r2SCAN meta-GGA run on GaMgN [#129] finished: first-neighbor distance r(Ga–N) = 1.85 angstrom, first-neighbor distance r(Mg–N) = 2.14 angstrom
r2SCAN+U run on NiCuF6 [#148] finished: first-neighbor distance r(Cu–F) = 1.88 angstrom, first-neighbor distance r(Ni–F) = 1.89 angstrom
r2SCAN meta-GGA run on CaMg2P2 [P-3m1] finished: first-neighbor distance r(Mg–P) = 2.56 angstrom, first-neighbor distance r(Ca–P) = 3.01 angstrom
r2SCAN+U run on inverse weberite MnGaF5·2H2O finished: first-neighbor distance r(O–H) = 0.97 angstrom, first-neighbor distance r(H–F) = 1.80 angstrom, first-neighbor distance r(Ga–F) = 1.88 angstrom, first-neighbor distance r(Mn–F) = 2.14 angstrom